Simulation summary

1. gas-phase reaction SiH3OCH(CH3)2 → SiH3OCHCH3 + CH3: a collision-limit estimate on PBE0-D3(BJ) with Lindemann falloff (remark: not checked against measurements) decadic logarithm of the maximum rate coefficient in s⁻¹ at 300 °C in 100 Pa of N2 -12.6
2. wurtzite aluminum nitride, V(N) defect, net magnetization 1 μB (q = 0), 0 μB (q = -1): HSE06 (remark: the spin is unsure; such energies were too low in their lab check) vertical photoionisation energy for electron release from charge state -1 1.67 eV, E_em^vert (h⁺ capture, initial q = -1) 3.93 eV, vertical optical ionization energy, hole to the valence band, initial charge state 0 5.58 eV